Cu3BiTe4 (C2/m) | DFT-HSE06 | calculated band gap 0.00 eV
cubic K3 Na1 Nb4 O12 (Im-3m) | DFT-r2SCAN | lattice constant a 7.968 Å | density 4.620 g/cm³ | mean distance to the nearest neighbour 2.157 Å | shortest distance from Nb to its first shell of neighbours 1.992 Å | longest distance from Nb to its first shell of neighbours 1.992 Å
Cd2HfTiO6 (R3), +3% uniaxial strain along [0001] | DFT-r2SCAN (remark: doubtful) | hole mass (harmonic mean over directions) 1.715 m_e
orthorhombic Ge3 La4 N2 Sn1 Y4 (Amm2) | DFT-r2SCAN | energy of formation -1.24 eV per atom
rhombohedral Bi1 Ga1 In4 P4 (R3m), -2% (0001) biaxial strain | GFN1-xTB (tight binding) | energy relative to the unstrained cell 7.285 meV/atom | mean in-plane stress, positive in tension -2.077 GPa
orthorhombic Al1 Rh1 Ru1 (Fmmm) | DFT-PBEsol | density 8.925 g/cm³ | mean distance to the nearest neighbour 2.413 Å | lattice constant a 5.168 Å | lattice constant b 7.085 Å | lattice constant c 9.389 Å | mean distance from the Ru site to its 9 nearest neighbours 2.710 Å
monoclinic S3 Te1 Zr5 (Cm) | SCAN+rVV10 (remark: doubtful: it includes the strain energy of another functional's geometry) | energy of formation -1.35 eV per atom
Tl2HCl (P4/mmm) | OFR2 | mean electron mass 0.38 electron masses
Ni5PbGe (P4/mmm) | MACE-MPA-0 (machine-learned potential) | bulk modulus 141 GPa
monoclinic C2 I4 O2 Pt2 (C2/c), -2.25% (001) biaxial strain, out-of-plane dimension fixed | HSE06+D3(BJ) (remark: doubtful) | hole mass (harmonic mean over directions) 1.871 m_e
rhombohedral Ag3 Ca4 Ge1 (R-3m) | WC | density of states within about 0.2 eV of the Fermi level 0.430 states/eV per atom
stannite-type Cu2HgSnTe4, +1.2% [001] uniaxial strain | PET-OMat-S (machine-learned potential) | energy relative to the unstrained cell 0.361 meV/atom | uniaxial stress, positive in tension 0.328 GPa